Simulation summary

(HF)2(H2S)(NH2F)(HOCl) system
functional: B3LYP-D3(BJ)
maximum H–F bond elongation: 9.41 pm

(HF)2(HCl)(HBr)(H2S) system
functional: B3LYP-D3(BJ)
maximum H–F bond elongation: 4.28 pm